| Formula | Space group | System | Theory | Remark | Result |
|---|---|---|---|---|---|
| Sc substituting for Al at the coincidence interface of Al3Sc(111) with N-terminated WC-type TaN(0001) | - | one antisite atom per 0.87 nm², matched at 1:4 surface cells, rotated by 0°, TaN strained by -1.6% and -1.6% | PBEsol | not checked against measurements; an idealized interface, with no sites tried inside the TaN | solute segregation energy to the energetically preferred site from a substitutional site in bulk Al3Sc (negative if bound) -1.71 eV |
| zincite (ZnO) | - | C_O, in its lowest form at each charge | r²SCAN | not checked against measurements | relaxation volume ΔV_rel of the -1 charge state, Fermi energy at the valence band edge 1.9 Å³; relaxation volume in charge state -1 with the Fermi level at the conduction band minimum 0.3 Å³; change in formation energy per unit tensile biaxial strain in the (001) plane for charge state -1 with the Fermi level at the valence band maximum -7 meV/%; dE_f/dε for uniaxial stress ∥ [100] (ε > 0 in tension, q = -1, EF = E_VBM, min. over orientations) -24 meV/%; max ∂E_form/∂ε for [100] uniaxial stress, tension positive, maximum taken over orientations, charge state q = -1, εF = VBM 9 meV/% |
| CNH2* -> CNH* + H* on γ-TiAl(110) with Al termination | - | - | RPBE//rev-vdW-DF2 | - | transition-state energy relative to the adsorbed reactant 1.34 eV |
| reaction Ru(cymene)(chd)* → Ru(cyclo[C(C(CH3)2)CHCHC(CH3)CHCH])(chd)* + H* on Ru(0001) precovered with 3.8 NH per nm² | - | 1.59 nm² cell, chd: 1,3-cyclohexadiene, cymene: p-cymene | harmonic transition-state theory on optB88-vdW//rev-vdW-DF2 | the same calculation in rev-vdW-DF2 missed its lab check on clean surfaces' barriers; the barrier may be too high, as the path starts above the reactants' lowest state; any barrier to entering the layer is left out; may be too fast, as any rise to the separated fragments isn't counted | decadic logarithm of the reactive sticking coefficient at 300 °C in the absence of blocking by the layer -0.4 |
| dimer-reconstructed Si(100)-(2×1) surface with each dimer atom capped by one F | - | etch step (*Si)2(*SiF)Si• + HBr(g) → (*Si)2(*SiF)SiBr + H(g) (the dangling bond taking Br from HBr), 1.18 nm² cell | r2SCAN+rVV10 | this method missed its lab check on barriers; semilocal DFT tends to lower or remove radicals' barriers | intrinsic barrier from the adsorbed state 0.63 eV; transition-state energy relative to the separated reactants 0.33 eV; backward barrier from the adsorbed product state 0.04 eV; overall barrier including desorption (largest rise from any state to a later one) 0.63 eV |
| bare Al(111) surface | - | C atom (in C6H18HfN3; bonded to 3 H and N; one of 6 alike) of the adsorbed product of the step Hf(NMe2)4 → Hf(NMe2)3* + NMe2*, coverage 0.91 per nm² | RPBE ΔSCF on r2SCAN+rVV10 geometries | its lab check passed, but had no case like this; the product may have lower forms; the hole is probably overscreened in this small cell; a charge-transfer final state, so the main line may lie higher | carbon 1s electron binding energy below the Fermi level after calibration against a single experimental peak 286.22 eV |
| (101) surface of α-cristobalite SiO2 with 4.9 Q³ silanols/nm² | - | band of the Si-O stretch of OH bonded to Si (mixed with the bend of OH bonded to Si; motion of the slab's own bonds; 3 modes per cell) at the reacting site before the step O-H* + Mo(NtBu)2(NMe2)2 → O-Mo(NtBu)2(NMe2)* + HNMe2, 1.6 nm² cell | r2SCAN+rVV10 | - | mean bond distance of the stretching bonds 1.630 angstrom; Cartesian spring constant between the bonded atoms along the internuclear axis 26.2 eV/Å²; assigned motion's contribution to the vibrational band 52 % |
| vacant O site near the boundary between non-crystalline SiO2 and non-crystalline InGaZnO4 | - | 0.3 Å into the amorphous SiO2 from interface 1, at a site bonded to 1 In + 1 Si + 1 Zn | r²SCAN | one site in one model; a nearby site is lower; a lower state of another sort isn't counted; not converged with the cell's size; the same calculation in HSE06 missed its lab check | effective correlation energy U for defect charge q = +1 -0.42 eV |
| hydroxyl-terminated m-HfO2 (-111), 2.3 terminal plus 2.3 bridging OH per nm², at a HCl coverage of 4.6 per nm² | - | 1.31 nm² cell | RPBE//r2SCAN+rVV10 | - | E_vac(modified) − E_vac(unmodified), each relative to the potential deep in the slab 1.18 eV |
| TaP | I41md | slip by [1-10] on (001), between atomic planes 1.90 Å apart | r²SCAN | - | magnitude of the slip vector 4.700 angstrom |
| third intermediate in the aqueous cleavage of the Si-O bond of Si(OH)3-OAl(OH)2(H2O) (a cluster model of a silicate of Al) by water (helped by H3PO4) | - | 3 further explicit waters, etchant at 1 mol/L, associative path; at this point: adduct | B3LYP-D4/C-PCM | - | Si–O(leaving group) distance 1.963 angstrom |
| gas-phase dissociative electron attachment e⁻ + RhCp(NMe3) → Rh(NMe3)⁻ + Cp | - | - | r2SCAN-D4//ωB97X-D3(BJ) | not checked against measurements | Eth (thermochemical, 0 K) 3.21 eV |
| La/Ta co-substituted Pca2₁ ZrO2 (La on 6.25% of cation sites, Ta on 6.25% of cation sites) | - | (001) film at +2% biaxial strain, one quasi-random Zr28La2Ta2O64 cell | PBEsol | not checked against measurements | theoretical band gap Eg (counting any defect levels) 3.64 eV |
| homogeneous gas reaction in which Mo(CO)5 oxidatively adds CH3OH to afford MoH(CH3O)(CO)5 | - | - | ωB97M-V//ωB97X-D3(BJ) | - | Eckart transmission coefficient for the highest-energy transition state at 100 °C 2.5; Eckart transmission coefficient for the highest-energy transition state at 200 °C 1.7; Eckart transmission coefficient for the highest-energy transition state at 300 °C 1.4; Eckart transmission coefficient for the highest-energy transition state at 400 °C 1.3 |
| surface-bound CH3CHCH3 on silicon-terminated NiSi2(111) | - | - | optB88-vdW//rev-vdW-DF2 | the same calculation in rev-vdW-DF2 missed its lab check | formation energy referenced to gas-phase CH4 and H2 0.90 eV |
| decomposition of adsorbed Pt(CH3)3 to adsorbed Pt(CH3)2 and adsorbed CH3 on the Pt(111) surface | - | - | rev-vdW-DF2 | this method missed its lab check | transition-state energy relative to the adsorbed reactant 0.66 eV |
| 4H-SiC | P63mc | interstitial Fe, 4H polytype, charge +2, no free-carrier scattering, 1e20 defects/cm³, averaged over directions | PBEsol (partly with r2SCAN force constants) + T-matrix and Boltzmann transport | the same calculation in r2SCAN missed its lab check on dopants that give free carriers; the defect's scattering is probably a little low | κ_lat at 300 K with boundary scattering (L = 20 nm) 23.6 W/(m·K); κ_lat at 300 K with boundary scattering (L = 100 nm) 50.8 W/(m·K); κ_lat at 300 K with boundary scattering (L = 1000 nm) 102 W/(m·K) |
| pristine Mo(110) | - | reaction Mo(PhEt)2 → C16H19Mo* + H* (by C-H scission; Mo(PhEt)2 = bis(ethylbenzene)molybdenum) at a full inhibitor layer of aniline (bound by aniline → C6H6N* + ½ H2; 2.6 per nm²), less one molecule per cell,, 1.54 nm² cell, gas at 10 Pa | transition-state theory on r2SCAN+rVV10 | not checked against measurements; a spectator ligand has slipped on or left its metal; a structure isn't fully relaxed; with estimated vibrations | log10(r_net / s⁻¹) per site at 150 °C, competing reactions neglected 4.2; log10(r_net / s⁻¹) per site at 250 °C, competing reactions neglected 4.1; log10(r_net / s⁻¹) per site at 350 °C, competing reactions neglected 4.1 |
| wurtzite GaN | P63mc | Sb on N's site, charge +1, spin 1/2, about C1 symmetry, nucleus: Sb with 4 Ga at 2.40 to 2.48 Å, part of the defect and with the most spin | HSE06 | - | ¹²¹Sb nuclear quadrupole coupling constant -739 MHz; asymmetry parameter of the electric-field-gradient (EFG) tensor 0.02; Voronoi spin population of the atom 0.394 electrons; net s-electron spin within the atom's projector augmented-wave sphere 0.003 electrons; p-projected spin magnetization within the atom's PAW sphere 0.295 electrons; d-projected spin magnetization within the atom's PAW sphere 0.003 electrons |
| amorphous TiO2 (4.1 OH per nm²) with Ru(EtCp)2 chemisorbed at a surface O-H site as O-Ru(EtCp)* after loss of one ethylcyclopentadiene molecule | - | reaction Ru(EtCp)* + H2 → RuH* + EtCpH, 1.46 nm² cell | r2SCAN+rVV10 | not checked against measurements; a lower path may exist; one patch of a glass that a learned potential made; the saddle may be that of another motion | transition-state energy relative to the separated reactants 3.65 eV |
| gas-phase reaction Al(N(CH3)2)F2 → AlHF2 + CH3NCH2 | - | - | RPBE//PBE0-D3(BJ) | not checked against measurements | reaction enthalpy at 298 K 138.1 kJ mol⁻¹ |
| gaseous Ni(allyl) | - | name: (allyl)nickel | PBE0-D3(BJ)//ωB97X-D3(BJ) | not checked against measurements | IE_v 6.87 eV; first adiabatic ionization energy 6.76 eV; vertical electron affinity 0.66 eV; adiabatic electron affinity (AEA) 0.70 eV; anion vertical electron detachment energy (VEDE) 0.76 eV |
| exit-channel complex of the gas-phase HfF4 + TiCl4 → HfClF3 + TiCl3F ligand exchange | - | singlet | r2SCAN-D4//ωB97X-D3(BJ) | not checked against measurements | enthalpy minus the summed enthalpies of the isolated reactants, all at 298 K -58.3 kJ mol⁻¹ |
| gaseous TiCl2(NH2)2⁺ | - | doublet, cation of: diamidodichlorotitanium | ωB97X-D3(BJ) | - | Ti–Cl distance (center to ligand) 2.136 angstrom; shortest distance from the central titanium atom to a ligand nitrogen atom 1.849 angstrom; longest Ti(center)–N(ligand) distance 2.022 angstrom; angle Cl-Ti-Cl 122 degrees; smallest Cl–Ti–N valence angle 107 degrees; maximum bond angle θ(Cl-Ti-N) 112 degrees |
| pristine Cu(111) | - | RuO4 adsorbed on a full inhibitor layer of CF3COOH (bound by CF3COOH → C2O2F3* + ½ H2; 6.1 per nm²), 1.48 nm² cell | transition-state theory on optB88-vdW//r2SCAN+rVV10 | not checked against measurements; it binds more strongly between the inhibitors; rates may be too high at low temperature; with estimated vibrations | log10 of the molecular desorption rate constant in s⁻¹ at 150 °C 12.7 |
| amorphous form of InGaZnO4 | - | O atom (bonded to 2 In and 2 Zn; 3.59 Å from the defect) at an O vacancy holding two H (charge +2; as one H on metal and a hydroxyl; the missing O was bonded to 3 In; nearest metals In at 2.0 Å, In at 2.1 Å, In at 2.3 Å, Zn at 3.1 Å and In at 3.2 Å) | r²SCAN | not checked against measurements; a learned potential made the glass; without the cell's charged background, about 0.2 eV higher per unit of positive charge; with the core hole its sign may differ | O 1s BE shift (initial state only) vs. mean O BE of the defect-free film 0.06 eV; defect-induced initial-state shift in the O 1s binding energy of the same atom -0.01 eV |
| I2 intrinsic stacking fault on (0001) in a random hcp Ru0.833Ta0.167 alloy | - | without segregation | RPBE on r2SCAN geometries | the same calculation in r2SCAN missed its lab check | areal fault energy 318 mJ/m² |
| ScAl | Pm-3m, No. 221 | scandium atoms randomly occupying aluminum lattice sites, 6.1 per 100 lattice sites, or 12% of the Al sites | PBEsol | - | typical dNN(Al–Al) 3.30 angstrom; typical nearest-neighbor distance from Al to Sc 2.88 angstrom; typical dNN(Sc–Sc) 3.05 angstrom |
| amorphous multicomponent oxide with In, Ga and Zn cations in a mole ratio of 2:3:1 | - | Ga atom (bonded to 4 O; 3.59 Å from the defect) at an O vacancy (charge 0; the missing O was bonded to 1 In and 2 Ga; nearest metals Ga at 1.5 Å, Ga at 1.5 Å, In at 2.3 Å, Ga at 2.7 Å and Ga at 3.5 Å) | r²SCAN | not checked against measurements; a learned potential made the glass; with the core hole its sign may differ | Ga 1s BE shift (initial state only) vs. mean Ga BE of the defect-free film 0.05 eV; defect-induced initial-state shift in the Ga 1s binding energy of the same atom 0.04 eV |
| β-Si3N4(0001) with 6.0 NH2 and 6.0 NH per nm² | - | band of the antisymmetric N-H stretch of weakly hydrogen-bonded NH2 bonded to Si (2 modes per cell) at the reacting site after the step N-H* + Si(nPr)Cl3 → N-Si(nPr)Cl2* + HCl, 1.5 nm² cell | r2SCAN+rVV10 | such values missed their lab check in r2SCAN+rVV10; the product may have lower forms; rough for a hydrogen-bonded group | anharmonic frequency (Morse estimate) 3444 cm^-1 |
| the gas-phase dissociation PMe → P + CH3 | - | - | CCSD(T)//ωB97X-D3(BJ) | not checked against measurements | dissociation energy at 0 K 2.61 eV |
| surface decomposition of CH3CH2CH3* to CH3CH2CH2* + H* on the Si termination of tetragonal-phase MoSi2(112) | - | - | harmonic transition-state theory on rev-vdW-DF2 | this method missed its lab check on barriers | base-10 logarithm of the forward reaction rate constant in s⁻¹ at 200 °C -1.9; base-10 logarithm of the forward reaction rate constant in s⁻¹ at 300 °C 0.5; base-10 logarithm of the forward reaction rate constant in s⁻¹ at 400 °C 2.2; log10 of the reverse rate coefficient in s⁻¹ per surface site at 300 °C, for unit coverages of the reacting species -5.2; base-10 logarithm of the reactive sticking coefficient at 300 °C -12.0 |